DFT results

SrSiO3 [Pm-3m]
functional: HSE
formation energy per atom: -2.8 eV atom⁻¹
experimental value: SrSiO3 (C2/c): formation enthalpy = -1633.9 kJ/mol (298 K)